DFT results

1. NiGe$_2$ (space group Fm$\bar{3}$m, no. 225): rSCAN atomic volume 15.3 Å3/atom
2. CdHgZn$_4$Se$_2$Te$_4$ (space group C222, no. 21), 1:1 superlattice: DFT (PBEsol) atomic volume 25.1 Å3/atom
3. Ta4Nb2Mo3W3 (space group R-3m), 2 + 2 superlattice: PET-OMAD-S (machine-learned potential) atomic volume 17.1 Å3/atom
4. InB$_2$ (space group P6/mmm, no. 191): PBEsol+SOC atomic volume 11.5 Å3/atom